Simulation summary

We ran DFT (PBEsol) on the band of the Si-O stretch of OH bonded to Si (mixed with the bend of OH bonded to Si; motion of the slab's own bonds; 8 modes per cell) at the reacting site before the step O-H* + SiMe3Cl → O-SiMe2Cl* + CH4 on α-cristobalite SiO2(101) with 4.9 single silanols per nm² (1.6 nm² cell) and found that its mean length of the bonds involved in the stretch is 1.641 Å.

We ran r2SCAN+rVV10 on the band of the antisymmetric deformation of CH3 bonded to C (2 modes per cell) at the reacting site after the step O-H* + Ru(EtCp)(dmpd) → O-Ru(EtCp)* + Hdmpd (dmpd = 2,4-dimethylpentadienyl) on hydroxylated monoclinic HfO2(-111), with 2.3 terminal OH and 2.3 bridging OH per nm² (1.3 nm² cell) (remark: such values missed their lab check in r2SCAN+rVV10; the product may have lower forms) and found that its intensity-weighted ⟨ν̃_harm⟩ is 1492 1/cm and its harmonic frequency with H replaced by D is 1073 1/cm.

We ran rev-vdW-DF2 on an ordered monolayer of the thiol C12H10S (R-SH → RS* + ½ H2, R = biphenyl-4-yl) on pristine Ta(110) (3.72 × 10¹⁴ molecules/cm², 2 per cell) (remark: this kind of calculation missed its lab check; such tilts were far too large; a packing with broken molecules is lower, so the layer may not last) and found that its mean tilt angle θ of the tails relative to the surface normal is 30 degrees.

We ran RPBE//r2SCAN+rVV10 on the ligand transfer F* + Zn(CH3)2 → CH3* + ZnF(CH3), which hands CH3 to a top Zr atom (originally bonded to 6 F) on β-ZrF$_{4}$ (-111) surface (cell area 1.80 nm²) (remark: not checked against measurements) and found that its E$_{ads}$ of the reactant prior to reaction (more negative = stronger binding) is 0.32 eV, its ΔE$_{rxn}$ (separated reactants → separated products) is 1.40 eV, its E(adsorbed products) − E(separated reactants) is 1.13 eV and its energy of the desorbed gaseous product relative to its adsorbed state is 0.27 eV.

We ran ωB97M-V//ωB97X-D3(BJ) on the reactant complex (RC) for MoF$_{5}$ + CH$_{3}$CH(CH$_{3}$)OH → Mo(CH$_{3}$CH(CH$_{3}$)O)F$_{4}$ + HF (protolysis, gas phase) (spin-1/2 state) (remark: not checked against measurements) and found that its ΔH(298 K) relative to separated reactants is -109.9 kJ mol⁻¹.

When the reaction Rh(cod)(Cp)* → Rh(cyclo[CH2CH2CHCHCH2CHCHCH])(Cp)* + H* on Rh(111) precovered with 7.6 CO per nm² (1.57 nm² cell, cod: 1,5-cyclooctadiene) is calculated with rev-vdW-DF2 (remark: this method missed its lab check on clean surfaces' barriers; the barrier may be too high, as the path starts above the reactants' lowest state; any barrier to entering the layer is left out), the transition-state energy relative to the gas-phase reactant is -1.38 eV.

We ran DFT-LDA on t-phase ZrO$_{2}$ (P42/nmc) with 18.8% Tb (cation-site basis) and 4.69% compensating O vacancies (O-site basis) (cell and ions relaxed to zero stress, single Zr$_{26}$Tb$_{6}$O$_{61}$ SQS cell) (remark: not checked against measurements; the tetragonal cell is distorted, and is tetragonal only on average; nearer to cubic than to tetragonal) and found that its tr(ε$_{∞}$)/3 is 5.34.

We ran harmonic transition-state theory on RPBE//rev-vdW-DF2 on the reaction Ni(dmap)2* + O* → Ni(CH3N(CH3)CH2C(CH3)O)(dmap)* + OH* on Ni(111) (dmap: 1-dimethylamino-2-propoxide) and found that its common logarithm of the rate constant of the back reaction in s⁻¹ per site, at 300 °C and unit coverages is 5.5.